Simulation summary

crystal	space group	case	method	remark	total spin magnetic moment of the cell [μB]	largest on-site spin moment [μB]
NiPdY6	No. 26	substitutional titanium impurity at the yttrium site (Ti_Y) (site 2 of 4), 1 out of 24	r2SCAN+rVV10	doubtful: the moment doesn't fit the electron count, so bands are partly filled on this k-mesh	6.262	1.330